Q: What does HISS give for TaNbPt4Al6 in I4/mmm?
A: The calculated band-gap energy is 0.00 eV.

Task: estimate the r2SCAN-L result for Ti2Sn3C5 in P3m1.
Answer: calculated band-gap energy 1.01 eV